Simulation summary

Al2Cu in C2/m by DFT-PBEsol => shortest interatomic distance involving Cu 2.615 angstrom
CoCu in C2/m by DFT-PBEsol => shortest interatomic distance involving Cu 2.417 angstrom
copper thiochromite in P2/m by DFT-PBE => shortest interatomic distance involving Cu 2.414 angstrom
CuSbSe2 in P21/m by PBE+D3(BJ) => shortest interatomic distance involving Cu 2.450 angstrom